Formula, Space group, Theory, Result
Zr3NiRhIrAl3, P-6, DFT-r2SCAN, DOS at the Fermi level 0.45 per eV per atom
Ca2Pt3Au4, Fmmm, DFT-r2SCAN, minimum Pt–Pt interatomic distance 2.67 Å; minimum Au–Au interatomic distance 2.70 Å; first-neighbor distance r(Ca–Au) 3.12 Å
C5H11Cl2N3, P2_1, r²SCAN+rVV10, single-crystal elastic constant C46 0.4 GPa
Ag2FeO4, Fddd, r²SCAN+U, magnetic moment per atom 0.57 μB/atom
ZnScInTe3, P2_1/m, r²SCAN+rVV10 shifted to the HSE06 gap, "refractive index at 589 nm for light polarized at 14° to a 3.92; n (λ = 589 nm, E at 33° to c) 4.14; index of refraction for b-polarized light (589 nm) 4.67"
BaZn3Sn3, R-3m, DFT-r2SCAN, wavelength at the reflectance minimum 690 nm; R at the reflectance dip 54 %
Zr2FeSi, Amm2, DFT-r2SCAN, calculated band gap 0.00 eV
Cs2ThBr4Cl2, C2/m, r²SCAN+rVV10, avg. Bader vol. (Cs) 38.7 Å3; avg. Bader vol. (Th) 20.6 Å3; avg. Bader vol. (Br) 39.6 Å3; avg. Bader vol. (Cl) 34.2 Å3